Computed values

BiSbS3 [C2/m], sheet, 1 layer
functional: PBE+D3(BJ)
avg. NN distance r_NN: 2.548 Å
distance between the outermost atomic planes: 6.489 Å
lattice parameter along the a axis: 3.829 Å
b-axis lattice constant: 14.12 Å